[rev-vdW-DF2] Al2Pt2Ba (P4/nmm), (100) surface, thickness t = 6.6 Å (remark: doubtful): electronic DOS in a window of about ±0.2 eV centered on the Fermi energy = 0.395 states/eV per atom
[r2SCAN] Zn2AgAu2Sr (P-3m1): electronic DOS in a window of about ±0.2 eV centered on the Fermi energy = 0.371 states/eV per atom
[HSE06] HfGe2BiO8, film, in (100) orientation,, approximately 10 Å thick: electronic DOS in a window of about ±0.2 eV centered on the Fermi energy = 0.159 states/eV per atom
[r2SCAN+SOC] GaCuSrN (P4/nmm), (100) surface, thickness t = 3.7 Å (remark: doubtful): electronic DOS in a window of about ±0.2 eV centered on the Fermi energy = 0.287 states/eV per atom